Calculated properties

- Zn3Pt6CoNi2 [C2/m]: AM05 (remark: doubtful) magnetization M 0.30 μB/atom
- Ni5Pb [R32], fixed Pd5Pb cell: AM05 magnetization M 0.29 μB/atom
- Mn2Fe2PdPt [P2/m]: DFT-HSE06 (remark: not the ground state) magnetization M 2.54 μB/atom
- B2 ZrCo [Pm-3m]: DFT-r2SCAN (remark: not the ground state) magnetization M 0.50 μB/atom